Simulation summary

1. CaF2 [No. 189], neutral point defect H_i, fluorine-rich, 27 atoms/cell: HSE06 hybrid DFT (remark: doubtful: it includes the strain energy of another functional's geometry) defect formation enthalpy ΔH_f 3.27 eV
2. Al5P4Sb [No. 82], neutral point defect P_i, 40-atom supercell, referenced to the pure elements: rMS-RPBEl (remark: doubtful: it includes the strain energy of another functional's geometry) defect formation enthalpy ΔH_f 3.15 eV
3. Ti2ZrGeO8 [No. 21], neutral point defect Ti_Zr, 72-atom supercell, referenced to the pure elements: r2SCAN meta-GGA (remark: doubtful: two programs disagree under PBEsol) defect formation enthalpy ΔH_f 0.82 eV
4. Ga2InP3 [No. 5], neutral point defect In_i, 36-atom supercell, referenced to the pure elements: r2SCAN meta-GGA defect formation enthalpy ΔH_f 4.32 eV
5. PtSn3S8 [No. 166], neutral point defect S_Sn, 24-atom supercell, referenced to the pure elements: MACE-MPA-0+D3(BJ) (machine-learned potential) defect formation enthalpy ΔH_f 3.00 eV
6. IrTi2WO8 [No. 35], neutral point defect Va_O (site 4 of 4), 24-atom supercell, referenced to the pure elements: r2SCAN meta-GGA defect formation enthalpy ΔH_f 4.54 eV
7. VMoSr4O8 [No. 65], neutral point defect Va_O (next to 1 V), 28-atom supercell, referenced to the pure elements: r2SCAN+D3(BJ)-ATM defect formation enthalpy ΔH_f 5.66 eV
8. HfNb2VC4 [I4/mmm], neutral Hf vacancy, 32-atom cell, from the pure elements: GGA-PBEsol defect formation enthalpy ΔH_f 6.30 eV